Calculated properties

[rev-vdW-DF2] HfSnO3 in R-3, rhombohedral: theoretical band gap = 2.30 eV
[PBE0] Hg4STe3 in Pmm2: theoretical band gap = 0.62 eV
[PBE0] Sc4ZnMgO8 in F-43m, cubic, ε = +2.4% along [001], all other strain components zero: theoretical band gap = 6.02 eV
[rSCAN] delta-rubidium triiodoplumbate: theoretical band gap = 2.76 eV
[PBE] NbTaK2O6 in P4mm, tetragonal, under biaxial strain of +2% in the (001) plane, other dimensions fixed: theoretical band gap = 1.47 eV [measured: unstrained KTa0.5Nb0.5O3 (alloy): band gap = 3.6 eV]
[LDA] Al2PAs in P3m1, trigonal: theoretical band gap = 1.20 eV
[PBEsol] PbGeO3 in Pm-3m: theoretical band gap = 0.00 eV [measured: PbGeO3 (phase not stated): optical gap = 3.94 eV (powder, nanostructure, flower-like microstructures of nanorods 100-300 nm wide, optical absorption edge)]
[HSE06@PBE] PbMgO2 in P4mm: theoretical band gap = 2.66 eV
[rSCAN] Ti3VSi2Ge2 in Pmmm, orthorhombic: theoretical band gap = 0.00 eV
[r2SCAN] Sc2CdTe4 in I-4, tetragonal, -4.5% uniaxial strain parallel to [001]: theoretical band gap = 1.73 eV
[PBE] Ta2NbCN2 in Pm, +3% biaxial strain in the (100) plane, other dimensions held: theoretical band gap = 0.00 eV
[PBE] TiHfLaKO6 in F-43m, cubic: theoretical band gap = 2.29 eV